First-principles data

ordered Hf$_{0.5}$Zr$_{0.5}$SnTe$_4$, sheet, under an in-plane biaxial strain of +1.5% / PET-OMat-S (machine-learned potential) / E$_{strained}$ − E$_{unstrained}$: 3.023 meV per atom / mean normal membrane stress (tension positive): 0.648 N/m
ordered Al$_{0.75}$In$_{0.25}$P (No. 215), +1% [001] uniaxial strain / GFN1-xTB (tight binding) / E$_{strained}$ − E$_{unstrained}$: 0.403 meV per atom / stress along the uniaxial loading direction (positive for tension): 0.587 GPa
ordered W$_{0.5}$Mo$_{0.5}$Se$_2$ (No. 187), ε$_{biax}$ = +2.4% in the (0001) plane / PET-OMAD-S+D3(BJ) (machine-learned potential) / E$_{strained}$ − E$_{unstrained}$: 15.87 meV per atom / mean in-plane stress σ$_∥$ (positive = tensile): 5.446 GPa
SnGeSiN$_4$ (No. 6), ε$_{biax}$ = +4.5% in the (100) plane / PET-OMAD-S (machine-learned potential) / E$_{strained}$ − E$_{unstrained}$: 43.45 meV per atom / mean in-plane stress σ$_∥$ (positive = tensile): 11.55 GPa
GaBi$_2$ScO$_6$ (No. 148), -3% (0001) biaxial strain, out-of-plane dimension fixed / MACE-MPA-0 (machine-learned potential) / E$_{strained}$ − E$_{unstrained}$: 23.09 meV per atom / mean in-plane stress σ$_∥$ (positive = tensile): -9.766 GPa
ordered Hf$_{0.75}$Zr$_{0.25}$O$_2$ (No. 38), +2% uniaxial deformation along [001], cell otherwise fixed / MACE-MPA-0 (machine-learned potential) / E$_{strained}$ − E$_{unstrained}$: 3.522 meV per atom / stress along the uniaxial loading direction (positive for tension): 4.751 GPa
CrAlB3 (Cm), -3% biaxial strain in the (001) plane, other dimensions held / DFT (PBE) / E$_{strained}$ − E$_{unstrained}$: 28.92 meV per atom / mean in-plane stress σ$_∥$ (positive = tensile): -18.03 GPa
monoclinic aluminium niobate, +1% uniaxial deformation along [100], cell otherwise fixed / DFT (PBE) / E$_{strained}$ − E$_{unstrained}$: 0.924 meV per atom / stress along the uniaxial loading direction (positive for tension): 2.692 GPa
Hf2Zr2NbC3N2 (Imm2), -4.5% biaxial strain in the (100) plane / PET-OMat-S (machine-learned potential) / E$_{strained}$ − E$_{unstrained}$: 88.08 meV per atom / mean in-plane stress σ$_∥$ (positive = tensile): -27.57 GPa
GeSi$_2$ (No. 12), ε$_{biax}$ = -4.5% in the (001) plane / Tersoff (force field) / E$_{strained}$ − E$_{unstrained}$: 57.38 meV per atom / mean in-plane stress σ$_∥$ (positive = tensile): -10.21 GPa
ordered Si$_{0.5}$Ge$_{0.5}$ (No. 25), ε$_{biax}$ = -1.5% in the (001) plane / DFT (PBE) / E$_{strained}$ − E$_{unstrained}$: 4.664 meV per atom / mean in-plane stress σ$_∥$ (positive = tensile): -2.308 GPa
ordered W$_{0.5}$Mo$_{0.5}$S$_2$ (No. 160), -1.5% [1$\bar{1}$00] uniaxial strain / MACE-MPA-0+D3(BJ) (machine-learned potential) / E$_{strained}$ − E$_{unstrained}$: 3.434 meV per atom / stress along the uniaxial loading direction (positive for tension): -4.190 GPa
wurtzite AlN (P63mc), +1% uniaxial strain along [0001] / MEAM (force field) / E$_{strained}$ − E$_{unstrained}$: 0.788 meV per atom / stress along the uniaxial loading direction (positive for tension): 2.458 GPa
ordered In$_{0.625}$Sc$_{0.375}$N (No. 35), ε$_{biax}$ = -0.75% in the (010) plane / DFT (PBEsol) / E$_{strained}$ − E$_{unstrained}$: 1.282 meV per atom / mean in-plane stress σ$_∥$ (positive = tensile): -1.707 GPa
MgZnHg6SeSTe6 (R3m), +0.75% biaxial strain in the (0001) plane / PET-OMat-S+D3(BJ) (machine-learned potential) / E$_{strained}$ − E$_{unstrained}$: 0.811 meV per atom / mean in-plane stress σ$_∥$ (positive = tensile): 0.536 GPa
ordered MoSeTe$_{0.5}$S$_{0.5}$, sheet, under an in-plane biaxial strain of +0.75% / DFT (PBE) / E$_{strained}$ − E$_{unstrained}$: 1.410 meV per atom / mean normal membrane stress (tension positive): 0.898 N/m
SnGe$_9$Si$_2$ (No. 156), ε$_{biax}$ = -1.2% in the (0001) plane / DFT (PBEsol) / E$_{strained}$ − E$_{unstrained}$: 3.591 meV per atom / mean in-plane stress σ$_∥$ (positive = tensile): -1.885 GPa
HfTiV2O8 (P2), +1.6% biaxial strain in the (001) plane, other dimensions held / DFT (PBE) (remark: doubtful) / E$_{strained}$ − E$_{unstrained}$: 6.885 meV per atom
L11 CuPt (No. 166), +2% (0001) biaxial strain, out-of-plane dimension fixed / BLYP (remark: doubtful) / E$_{strained}$ − E$_{unstrained}$: 12.15 meV per atom
ordered Hg$_{0.25}$Zn$_{0.75}$Se$_{0.5}$Te$_{0.5}$ (No. 25), +1.5% uniaxial deformation along [100], cell otherwise fixed / DFT (PBEsol) / E$_{strained}$ − E$_{unstrained}$: 1.458 meV per atom / stress along the uniaxial loading direction (positive for tension): 1.281 GPa
TiV2NbO8 (Cmmm), +2.4% biaxial strain in the (100) plane / MACE-MPA-0 (machine-learned potential) / E$_{strained}$ − E$_{unstrained}$: 15.67 meV per atom / mean in-plane stress σ$_∥$ (positive = tensile): 9.057 GPa
InOCl, sheet, -1.2% biaxial strain in its plane / optB88-vdW / E$_{strained}$ − E$_{unstrained}$: 2.715 meV per atom / mean normal membrane stress (tension positive): -1.498 N/m
silicon dioxide (No. 5), ε$_{biax}$ = +2% in the (001) plane / DFT (PBE) / E$_{strained}$ − E$_{unstrained}$: 4.764 meV per atom / mean in-plane stress σ$_∥$ (positive = tensile): 2.381 GPa
chalcopyrite CuInSe2 (I-42d), -3% uniaxial strain along [001] / DFT (PBE) / E$_{strained}$ − E$_{unstrained}$: 2.504 meV per atom / stress along the uniaxial loading direction (positive for tension): -1.026 GPa